DFT results

NaNbO3 in R3c by MPB, on r2SCAN with the gap of HSE06 => minimum pitch between two waveguides at 450 nm 641 nm
antimony(III) telluride in R-3m, No. 166 by Boltzmann equation in r2SCAN+rVV10 => coherence fraction κC/(κP + κC) at room temperature from r2SCAN BTE calculations 9.67 %, κL anisotropy (max/min) at room temperature from the r²SCAN phonon BTE 2.84, minimum over directions of the lattice thermal conductivity (LTC) at room temperature using r²SCAN with a dispersion correction 0.722 W m-1 K-1, mode-averaged phonon linewidth normalized by frequency at room temperature in r2SCAN with van der Waals corrections 3.2 %, Tr(κL)/3 at room temperature from DFT (r2SCAN) and the Boltzmann transport equation 1.61 W m-1 K-1 [observed: thermal conductivity 0.04 W/(cm K) (300 K)]
intermetallic LaPd₈Cu₄ in I4/mmm, No. 139 by r2SCAN, with independent particles => thin-film extinction coefficient (k) at λ = 365 nm 3.01, refractive index n of the film at 365 nm 2.26
NaRh6Sb4 in P-6m2 by r2SCAN+rVV10 => ρ 9.60 g/cm^3, signed distance to the hull of all other phases (positive above) -19 meV per atom, cohesive energy 4.78 eV atom⁻¹, total DOS at the Fermi energy 0.51 per eV per atom
sodium gadolinium molybdenum oxide Na₅GdMo₄O₁₆ in I4₁/a, No. 88 by r2SCAN+U => atomic volume 14 Å³/atom
lanthanum titanium oxynitride in I2₁2₁2₁, No. 24 by r²SCAN => atomic volume 12 Å³/atom
silver magnesium gallium selenide AgMgGaSe₃ in I-42d, No. 122 by DD-r2SCANH with spin-orbit coupling => difference between the lowest direct and fundamental band gaps (E_dir − Eg) in DD-r2SCANH 0.00 eV
Hf₃AlC₂ MAX phase, gap: HSE06, wavelength: 365, period: 100, width: 30, height: 150 by an index that was given by hand (remark: with an index that was given by hand) => polarization extinction ratio (PER) of the wire grid at 365 nm 25.9 dB, wire-grid polarizer transmittance at 365 nm 65 %, refractive index n of the film at 365 nm 2.57, thin-film extinction coefficient (k) at λ = 365 nm 2.14
zirconium copper antimonide Zr₂CuSb₃ in P-4m2, No. 115 by r²SCAN => modulus of rigidity 48 GPa, Young's modulus 123 GPa
cadmium thiogallate (CdGa₂S₄) by HSE06 => calculated lowest direct bandgap 3.31 eV, bandgap calculated with spin–orbit coupling (SOC) 3.28 eV [observed: smallest direct gap 3.44 eV (direct, optical absorption), band gap 3.44 eV (single crystal, photoelectric measurements)]
dicalcium uranate(21-1) slab in P2₁/c, No. 14 by r²SCAN => valence band maximum below the vacuum level 5.6 eV
calcium titanium oxide Ca₆TiO₈ in Fm-3m, No. 225 by r2SCANh => calculated lowest direct bandgap 4.92 eV, ρ 3.33 g/cm^3, signed distance to the hull of all other phases (positive above) 14 meV per atom
intermetallic Ta₃W₂ in I4/mmm, No. 139 by r2SCAN+rVV10, from the optical spectrum => free-carrier plasma frequency ωp 7.18 eV
CuCdAlTe3 in Cm by r²SCAN => E_form -0.5 eV atom⁻¹
CuIn3Se5 in P1 by HSE06+D3 => E_form -0.6 eV atom⁻¹
La6MoO12 in R-3 by AMSET without the carriers' screening of phonons (r2SCAN's bands fitted to HSE06's, with spin-orbit coupling) => μe (AMSET, 900 K) 0.0 cm2/V·s, n-type PF_max at 900 K calculated with AMSET 0.2 μW/(cm K²), Seebeck coefficient calculated with AMSET at 900 K and an electron concentration of 10¹⁹ cm⁻³ -614 μV K⁻¹, peak n-type ZT at 900 K with an assumed lattice thermal conductivity 0.02, electron mobility μe at 900 K along the second-highest-mobility axis (AMSET) 0.0 cm2/V·s, Fröhlich scattering rate for electrons in the pristine material at 900 K 262.9 per ps